According to r²SCAN, the (001) surface plane of B1 LiBr (13.8 Å film) has a mean nearest-neighbor separation of 2.675 angstrom, a film thickness measured between the outermost atomic centers of 11.08 angstrom and a minimum nearest-neighbour distance of 2.594 angstrom. According to GGA-PBEsol, the (100) surface plane of PtAuSn8 (space group C222) (12.9 Å film) has a mean nearest-neighbor separation of 2.729 angstrom, a film thickness measured between the outermost atomic centers of 12.21 angstrom and a minimum nearest-neighbour distance of 2.671 angstrom. At the GGA-PBE level, the (11-20) surface of In2CTe (space group R3m) (8.0 Å film) shows a mean nearest-neighbor separation of 2.352 angstrom, a film thickness measured between the outermost atomic centers of 6.988 angstrom and a minimum nearest-neighbour distance of 2.142 angstrom. According to GGA-PBEsol, the (11-20) surface of In3AlP4 (space group P3m1) (8.1 Å film) has a mean nearest-neighbor separation of 2.447 angstrom, a film thickness measured between the outermost atomic centers of 6.717 angstrom and a minimum nearest-neighbour distance of 2.310 angstrom. At the GGA-PBEsol level, the (11-20) surface of MgZnO2 (space group P3m1) (8.2 Å film) shows a mean nearest-neighbor separation of 1.923 angstrom, a film thickness measured between the outermost atomic centers of 6.544 angstrom and a minimum nearest-neighbour distance of 1.865 angstrom. According to GGA-PBE, the (110) surface of MnPtSb (space group F-43m) (4.4 Å film) has a mean nearest-neighbor separation of 2.568 angstrom, a film thickness measured between the outermost atomic centers of 2.570 angstrom and a minimum nearest-neighbour distance of 2.510 angstrom. At the rev-vdW-DF2 level, a sheet of Sc2Se2Te (space group R3m) (3 layers) shows a mean nearest-neighbor separation of 2.739 angstrom, an out-of-plane distance between the outermost atoms of 25.69 angstrom and an average layer spacing d_avg of 9.614 angstrom. At the GGA-PBEsol level, the (110) surface plane of MoNi (space group P4/mmm) (7.4 Å film) shows a mean nearest-neighbor separation of 2.496 angstrom, a film thickness measured between the outermost atomic centers of 5.445 angstrom and a minimum nearest-neighbour distance of 2.474 angstrom. At the GGA-PBEsol level, the (110) surface plane of L10 NiCu (space group P4/mmm) (10.5 Å film) shows a mean nearest-neighbor separation of 2.442 angstrom, a film thickness measured between the outermost atomic centers of 8.749 angstrom and a minimum nearest-neighbour distance of 2.407 angstrom. At the GGA-PBEsol level, the (100) surface plane of NdRh2Si2 (space group I4/mmm) (4.0 Å film) shows a mean nearest-neighbor separation of 2.450 angstrom, a film thickness measured between the outermost atomic centers of 2.180 angstrom and a minimum nearest-neighbour distance of 2.323 angstrom. At the GGA-PBE level, the (11-20) surface plane of InAlPAs (space group R3m) (8.2 Å film) shows a mean nearest-neighbor separation of 2.450 angstrom, a film thickness measured between the outermost atomic centers of 7.178 angstrom and a minimum nearest-neighbour distance of 2.362 angstrom. At the GGA-PBE level, a (110) film of GaCo (about 12 Å thick, with Ti for the outermost Ga) shows a mean nearest-neighbor separation of 2.468 angstrom, an out-of-plane distance between the outermost atoms of 10.47 angstrom and a distance from a substituted site to the nearest host atom in the film of 2.508 angstrom. According to GGA-PBEsol, the (001) surface plane of MoFe2B4 (space group Immm) (12.5 Å film) has a mean nearest-neighbor separation of 1.933 angstrom, a film thickness measured between the outermost atomic centers of 10.79 angstrom and a minimum nearest-neighbour distance of 1.777 angstrom. According to GGA-PBE, a (0001) film of Ag (about 12 Å thick, with Au for the outermost Ag) has a mean nearest-neighbor separation of 2.917 angstrom, an out-of-plane distance between the outermost atoms of 9.661 angstrom and a distance from a substituted site to the nearest host atom in the film of 2.961 angstrom. According to PBE+D3(BJ), an ultrathin sheet of ordered GaSe0.5S0.5 (space group P63mc) (3 layers) has a mean nearest-neighbor separation of 2.419 angstrom, an out-of-plane distance between the outermost atoms of 20.47 angstrom and an average layer spacing d_avg of 7.861 angstrom. At the GGA-PBE level, the (110) surface plane of Ca2SrPBi (space group P4/mmm) (9.2 Å film) shows a mean nearest-neighbor separation of 2.928 angstrom, a film thickness measured between the outermost atomic centers of 6.233 angstrom and a minimum nearest-neighbour distance of 2.699 angstrom. At the GGA-PBEsol level, the (100) surface plane of SnSb (space group Pmna) (9.0 Å film) shows a mean nearest-neighbor separation of 2.988 angstrom, a film thickness measured between the outermost atomic centers of 5.943 angstrom and a minimum nearest-neighbour distance of 2.981 angstrom. According to DFT-LDA, the (001) surface plane of beta-RuP4 (space group P-1) (11.6 Å film) has a mean nearest-neighbor separation of 2.203 angstrom, a film thickness measured between the outermost atomic centers of 10.66 angstrom and a minimum nearest-neighbour distance of 2.174 angstrom. At the GGA-PBE level, the (100) surface plane of monoclinic WP2 (3.7 Å film) shows a mean nearest-neighbor separation of 2.440 angstrom, a film thickness measured between the outermost atomic centers of 1.935 angstrom and a minimum nearest-neighbour distance of 2.434 angstrom. According to GGA-PBEsol, the (110) surface of AgCdSb (space group F-43m) (11.6 Å film) has a mean nearest-neighbor separation of 2.800 angstrom, a film thickness measured between the outermost atomic centers of 9.501 angstrom and a minimum nearest-neighbour distance of 2.729 angstrom. At the GGA-PBE level, the (001) surface plane of C49 ZrSi2 (9.2 Å film) shows a mean nearest-neighbor separation of 2.539 angstrom, a film thickness measured between the outermost atomic centers of 7.604 angstrom and a minimum nearest-neighbour distance of 2.370 angstrom. At the GGA-PBEsol level, a slab cut parallel to the (100) plane of HgIn2 (about 9 Å thick, with Ag for the outermost Hg) shows a mean nearest-neighbor separation of 2.965 angstrom, an out-of-plane distance between the outermost atoms of 6.862 angstrom and a distance from a substituted site to the nearest host atom in the film of 2.789 angstrom. At the GGA-PBEsol level, the (11-20) surface of InAlSb2 (space group P3m1) (4.5 Å film) shows a mean nearest-neighbor separation of 2.668 angstrom, a film thickness measured between the outermost atomic centers of 3.014 angstrom and a minimum nearest-neighbour distance of 2.631 angstrom. At the GGA-PBE level, the (11-20) surface plane of Si2CGe (space group P3m1) (8.7 Å film) shows a mean nearest-neighbor separation of 2.020 angstrom, a film thickness measured between the outermost atomic centers of 8.425 angstrom and a minimum nearest-neighbour distance of 1.831 angstrom.